Calculated properties

ScCo6Cu7O14 (R-3, No. 148) by r2SCAN+U => calculated density 6.21 g/cm3, E_compound − E_competing phases 24 meV atom⁻¹
Be4Cu (P21/m, No. 11) by r2SCAN => calculated density 3.83 g/cm3, E_compound − E_competing phases 42 meV atom⁻¹, E_coh per atom 3.87 eV per atom, electronic density of states at the Fermi level N(EF) 0.19 per eV per atom
Os2Pa (Fd-3m, No. 227) by r2SCAN => calculated density 18.86 g/cm3, E_compound − E_competing phases 49 meV atom⁻¹, E_coh per atom 7.82 eV per atom, electronic density of states at the Fermi level N(EF) 1.90 per eV per atom
MoTiBa2O6 (Fm-3m, No. 225) by r2SCAN => calculated density 6.56 g/cm3, E_compound − E_competing phases 5 meV atom⁻¹, E_coh per atom 6.16 eV per atom, electronic density of states at the Fermi level N(EF) 0.25 per eV per atom
CsRb5BaSi8O20 (Pm) by r2SCAN => calculated density 3.52 g/cm3, E_compound − E_competing phases 27 meV atom⁻¹, E_coh per atom 5.68 eV per atom
Bi2CdPt2Lu (I-42d, No. 122) by r2SCAN+rVV10 => calculated density 12.81 g/cm3, E_compound − E_competing phases 35 meV atom⁻¹, E_coh per atom 4.54 eV per atom, electronic density of states at the Fermi level N(EF) 0.35 per eV per atom
ScGe3 (Cmcm, No. 63) by r2SCAN => calculated density 5.91 g/cm3, E_compound − E_competing phases 63 meV atom⁻¹, E_coh per atom 4.30 eV per atom, electronic density of states at the Fermi level N(EF) 0.31 per eV per atom
N-phase NbNaO3 by PBEsol => calculated density 4.56 g/cm3, E_compound − E_competing phases -45 meV atom⁻¹; vs measured: NbNaO3 (orthorhombic, Pbcm): density 4.55 g/cm³
BeK2Si4 (Pmmn, No. 59) by r2SCAN => calculated density 1.73 g/cm3, E_coh per atom 3.42 eV per atom
WTeSe (P63mc) by r2SCAN+rVV10 => calculated density 9.40 g/cm3, E_coh per atom 4.85 eV per atom
Sc3SiO (Pm-3m, No. 221) by r2SCAN => calculated density 3.73 g/cm3, E_coh per atom 5.49 eV per atom, electronic density of states at the Fermi level N(EF) 0.941 per eV per atom
W12Si23Bi4As (I4/mmm, No. 139) by r2SCAN => calculated density 10.01 g/cm3
WMoS4 (R3m) by r2SCAN+rVV10 => calculated density 6.25 g/cm3, E_compound − E_competing phases 1 meV atom⁻¹, E_coh per atom 5.40 eV per atom
Bi3Pd (Im-3, No. 204) by r2SCAN+rVV10 => calculated density 10.26 g/cm3, E_compound − E_competing phases 38 meV atom⁻¹, E_coh per atom 3.15 eV per atom, electronic density of states at the Fermi level N(EF) 0.51 per eV per atom
Na3MgAs (P-3m1) by r2SCAN => calculated density 2.15 g/cm3, E_compound − E_competing phases 142 meV atom⁻¹, E_coh per atom 1.90 eV per atom, electronic density of states at the Fermi level N(EF) 0.15 per eV per atom
Cu3GeTa2NbO11 (C2/c, No. 15) by r2SCAN => calculated density 7.41 g/cm3, E_compound − E_competing phases 39 meV atom⁻¹, E_coh per atom 6.00 eV per atom
Cu2MnTi2O8 (C2/m) by r2SCAN+U => calculated density 4.87 g/cm3, E_compound − E_competing phases 50 meV atom⁻¹
zinc-blende GaP (F-43m) by r2SCAN => calculated density 4.13 g/cm3, E_compound − E_competing phases -465 meV atom⁻¹; vs measured: density 4.13 g/cm³ (theoretical density)
Al2PbTe4 (Cccm, No. 66) by r2SCAN+rVV10 => calculated density 5.67 g/cm3, E_compound − E_competing phases 16 meV atom⁻¹, E_coh per atom 3.44 eV per atom
Al2W3P2O8S6 (P321, No. 150) by r2SCAN+rVV10 => calculated density 4.82 g/cm3, E_compound − E_competing phases 32 meV atom⁻¹, E_coh per atom 5.87 eV per atom
Ti3MnMg2O8 (R3m, No. 160) by r2SCAN => calculated density 4.07 g/cm3, E_compound − E_competing phases 33 meV atom⁻¹, E_coh per atom 6.10 eV per atom, electronic density of states at the Fermi level N(EF) 0.21 per eV per atom
MoSr4BaN4 (P4/nbm, No. 125) by r2SCAN => calculated density 4.13 g/cm3, E_compound − E_competing phases 71 meV atom⁻¹, E_coh per atom 4.23 eV per atom, electronic density of states at the Fermi level N(EF) 0.27 per eV per atom
TlRbS2 (I4/mcm, No. 140) by r2SCAN => calculated density 5.16 g/cm3, E_compound − E_competing phases 19 meV atom⁻¹, E_coh per atom 2.96 eV per atom
PtFe3 (Immm, No. 71) by r2SCAN => calculated density 11.67 g/cm3, E_compound − E_competing phases 32 meV atom⁻¹, E_coh per atom 5.09 eV per atom, electronic density of states at the Fermi level N(EF) 0.66 per eV per atom
GeSe (Pmc21, No. 26), spin polarization neglected by optB86b-vdW => calculated density 5.25 g/cm3, electronic density of states at the Fermi level N(EF) 0.007 per eV per atom; vs measured: GeSe (orthorhombic, Pnma): density 5.56 g/cm³
Hg2Mg (I4/mmm, No. 139) by r2SCAN => calculated density 10.84 g/cm3, E_coh per atom 1.01 eV per atom, electronic density of states at the Fermi level N(EF) 0.255 per eV per atom
Cs4BaSr3As4O12 (P3) by r2SCAN => calculated density 4.67 g/cm3, E_compound − E_competing phases -13 meV atom⁻¹, E_coh per atom 4.52 eV per atom
Sn3Ti3Sc2 (P63/mcm, No. 193) by r2SCAN => calculated density 5.88 g/cm3, E_compound − E_competing phases 154 meV atom⁻¹, E_coh per atom 4.39 eV per atom, electronic density of states at the Fermi level N(EF) 0.44 per eV per atom
ordered K0.5Na0.5MgHF2 (Immm, No. 71) by r2SCAN+rVV10 => calculated density 2.65 g/cm3, E_compound − E_competing phases 32 meV atom⁻¹, E_coh per atom 3.87 eV per atom
K2AuGa (R3m) by r2SCAN+rVV10 => calculated density 3.72 g/cm3, E_compound − E_competing phases 48 meV atom⁻¹, E_coh per atom 2.37 eV per atom, electronic density of states at the Fermi level N(EF) 0.60 per eV per atom
Sc2GeTe3Se (R3m, No. 160) by r2SCAN => calculated density 5.17 g/cm3, E_coh per atom 4.12 eV per atom
Cu2Nd14P6S7 (Pmmm, No. 47) by r2SCAN => calculated density 6.15 g/cm3, E_compound − E_competing phases 56 meV atom⁻¹, electronic density of states at the Fermi level N(EF) 0.41 per eV per atom